DFT results

BLYP predicts that ZnCd4MgSe5S in Pm, monoclinic (remark: doubtful: it includes the strain energy of another functional's geometry) has a mixing energy relative to MgCd4ZnSe6 and MgCd4ZnS6 in the Pm structure of 5.088 meV atom⁻¹.